First-principles data

Crystal; Symmetry; System; Functional; Remark; Result
Sr2BiScO6; P21/c, No. 14; missing strontium atom; r2SCAN with HSE06 band edges; -; "transition level ε(2+/+) measured from the VBM 0.67 eV; transition level ε(2+/+) measured down from the CBM 3.03 eV; transition level ε(-/2-) measured from the VBM 1.19 eV; transition level ε(-/2-) measured down from the CBM 2.51 eV"
Mg3Sb2; P-3m1; interstitial H; r2SCAN+rVV10 with HSE06 band edges; -; "transition level ε(+/-) measured from the VBM 0.17 eV; transition level ε(+/-) measured down from the CBM 0.45 eV"
Zr3GeO8; I-42m, No. 121; germanium interstitial; HSE; -; "transition level ε(2-/4-) measured from the VBM 5.11 eV; transition level ε(2-/4-) measured down from the CBM 0.61 eV"
tetragonal GeO2; -; germanium–oxygen divacancy; HSE; "the host may rearrange around v_Ge–v_O(+1); v_Ge–v_O can rearrange into a lower defect"; "transition level ε(+/-) measured from the VBM 1.28 eV; transition level ε(+/-) measured down from the CBM 2.46 eV"
beta-Sr2SiO4; P21/c; Li on Sr's site, site 4e at 0.31 0.16 0.08; r2SCAN with HSE06 band edges; further charges may be stable; "transition level ε(0/-) measured from the VBM 1.46 eV; transition level ε(0/-) measured down from the CBM 4.88 eV"
YCuOSe; P4/nmm, No. 129; missing copper atom; DD-RSH-CAM; -; "transition level ε(0/-) measured from the VBM 0.04 eV; transition level ε(0/-) measured down from the CBM 2.97 eV"
monoclinic ZrO2; P21/c, No. 14; oxygen-site carbon next to a missing oxygen atom; r²SCAN; -; "transition level ε(0/-) measured from the VBM 3.59 eV; transition level ε(-/2-) measured from the VBM 4.00 eV"
K4SnO4; P-1, No. 2; missing potassium atom, site 2i at 0.26 0.91 0.33; r2SCAN with HSE06 band edges; further charges may be stable; "transition level ε(0/-) measured from the VBM 1.50 eV; transition level ε(0/-) measured down from the CBM 2.50 eV"
triclinic CaGe2O5; -; germanium-site aluminum, site 1a at 0 0 0; HSE; further charges may be stable; "transition level ε(0/-) measured from the VBM 1.18 eV; transition level ε(0/-) measured down from the CBM 3.44 eV"
Mg2ZnS3; Cc, No. 9; zinc-site lithium; DD-RSH-CAM; further charges may be stable; "transition level ε(+/-) measured from the VBM 1.18 eV; transition level ε(+/-) measured down from the CBM 3.87 eV"
MgP4; P21/c, No. 14; phosphorus-site carbon, site 4e at 0.25 0.21 0.75; HSE; -; "transition level ε(0/-) measured from the VBM 0.04 eV; transition level ε(0/-) measured down from the CBM 1.16 eV"
ordered Ga0.2Al0.8Sb; Imm2, No. 44; aluminum interstitial; HSE; further charges may be stable; "transition level ε(+/0) measured from the VBM 1.58 eV; transition level ε(+/0) measured down from the CBM 0.02 eV"
Cu2CdGeTe3S; Cm, No. 8; cadmium-site indium; DD-RSH-CAM; -; "transition level ε(+/0) measured from the VBM 0.88 eV; transition level ε(+/0) measured down from the CBM 0.02 eV"
AgVO3·H2O; Pnma, No. 62; hydrogen interstitial; HSE; -; "transition level ε(+/0) measured from the VBM 1.75 eV; transition level ε(+/0) measured down from the CBM 1.59 eV"
MgBeO2; Pna21; O vacancy, site 4a at 0.11 0.15 0.43; r2SCAN with HSE06 band edges; further charges may be stable; "transition level ε(2+/+) measured from the VBM 3.25 eV; transition level ε(2+/+) measured down from the CBM 3.30 eV; transition level ε(+/0) measured from the VBM 4.13 eV; transition level ε(+/0) measured down from the CBM 2.42 eV"
ordered Ga0.75Al0.25Sb; P-43m, No. 215; missing gallium atom; r2SCAN+rVV10 with HSE06 band edges; further charges may be stable; "transition level ε(-/2-) measured from the VBM 0.31 eV; transition level ε(-/2-) measured down from the CBM 0.75 eV; transition level ε(2-/3-) measured from the VBM 0.49 eV; transition level ε(2-/3-) measured down from the CBM 0.58 eV"
Cu2ZrTe3; C2/m, No. 12; missing copper atom, site 4i at 0.29 0 0.58; HSE; -; "transition level ε(0/-) measured from the VBM 0.02 eV; transition level ε(0/-) measured down from the CBM 0.28 eV"
W2O3(PO4)2; Pnma; Nb on W's site, site 4c at 0.2 0.25 0.6; HSE; further charges may be stable; "transition level ε(2+/+) measured from the VBM 1.10 eV; transition level ε(2+/+) measured down from the CBM 2.86 eV; transition level ε(+/-) measured from the VBM 1.41 eV; transition level ε(+/-) measured down from the CBM 2.55 eV"
GaAlSb2; P-4m2; C on Sb's site; r2SCAN+rVV10 with HSE06 band edges; -; "transition level ε(0/-) measured from the VBM 0.02 eV; transition level ε(0/-) measured down from the CBM 1.08 eV"
double perovskite Sr2CaMoO6; -; missing oxygen atom, site 4e at 0.36 0.23 0.05; HSE; further charges may be stable; "transition level ε(2+/+) measured from the VBM 3.18 eV; transition level ε(2+/+) measured down from the CBM 0.60 eV"
Be2SeS; I-42d; Li on Be's site; DD-RSH-CAM; further charges may be stable; "transition level ε(0/-) measured from the VBM 0.63 eV; transition level ε(0/-) measured down from the CBM 3.59 eV"
BaCuSeF; P4/nmm, No. 129; missing selenium atom; r2SCAN with HSE06 band edges; -; "transition level ε(2+/0) measured from the VBM 0.57 eV; transition level ε(2+/0) measured down from the CBM 1.98 eV; transition level ε(0/-) measured from the VBM 1.94 eV; transition level ε(0/-) measured down from the CBM 0.61 eV; transition level ε(-/2-) measured from the VBM 2.15 eV; transition level ε(-/2-) measured down from the CBM 0.40 eV"
Ga5As3Se3; Pmm2; Ga vacancy, site 1a at 0 0 0; r2SCAN+rVV10 with HSE06 band edges; further charges may be stable; "transition level ε(+/3-) measured from the VBM 0.39 eV; transition level ε(+/3-) measured down from the CBM 1.08 eV"
ordered Cd0.5Zn0.5Se; P-4m2, No. 115; zinc-site lithium; r2SCAN+rVV10 with HSE06 band edges; -; "transition level ε(0/-) measured from the VBM 0.08 eV; transition level ε(0/-) measured down from the CBM 1.76 eV"